Calculated properties

r²SCANh run on magnesium gallate in P2_1/c, no. 14 finished: calculated smallest direct band-gap energy E_g,dir = 4.16 eV, ρ_calc = 4.56 g cm⁻³, energy above the lowest-energy combination of other phases = 131 meV/atom; vs lab value: MgGa2O4 (inverse spinel, Fd-3m): density 5.33 g/cm³
HSE06 run on CuPt-ordered GaAlAs2 finished: calculated smallest direct band-gap energy E_g,dir = 1.78 eV